Simulation summary

With WC, we obtain for rock salt magnesium selenide [Fm-3m] a calculated band gap of 1.81 eV. As measured, MgSe (zincblende, F-43m) has a band gap of 4.0 eV.